Simulation summary

1. MoSiC2 (P3m1): PET-MAD-S 1.6 (machine-learned potential) Voigt–Reuss–Hill shear modulus 84.26 GPa, Hill-averaged Young's modulus 223.5 GPa, C11 344.9 GPa, C12 125.1 GPa, C13 135.5 GPa, C33 471.8 GPa